crystal  symmetry  functional  result
Li₂TlMnCl₆  P1̄  r2SCAN+U+rVV10  VB effective density of states at room temperature 1.8e+19 cm⁻³; separation of the two highest valence bands in the VBM spin channel 0.91 eV; E_VBM − E_VBM(opposite spin) 0.62 eV
CePS₄  I4₁/acd  r²SCAN  formation energy -1.28 eV per atom
Fe₂Pd₂Au  C2/m  r²SCAN  magnetic moment on the iron atom 3.28 Bohr magnetons; magnetic moment on the palladium atom 0.31 Bohr magnetons; magnetic moment on the gold atom 0.07 Bohr magnetons
K₄Ba₂GeP₄  Cc  r2SCAN+rVV10  mean K Bader volume 23.6 Å³; mean Ba Bader volume 29.0 Å³; mean Ge Bader volume 16.9 Å³; mean P Bader volume 41.0 Å³